MoW2TaSe8 (Imm2) | rev-vdW-DF2 | E_f: -0.6 eV per atom
Al3Ag4La (R-3m), on the lattice of LaPd4Al3 | r2SCAN meta-GGA | calculated E_gap: 0.0 eV
PtVSe3Te (C2/m) | DFT (PBEsol) | density of electronic states g(E) within roughly 0.4 eV on either side of the Fermi level: 0.567 states/eV per atom | spin polarization near E_F: 49.40 % | largest local spin magnetic moment μ_spin: 1.340 Bohr magnetons
Pd9FeTi2 (P4/mmm), +4.5% shear strain between [001] and [100] | HSE06 hybrid DFT | calculated E_gap: 0.0 eV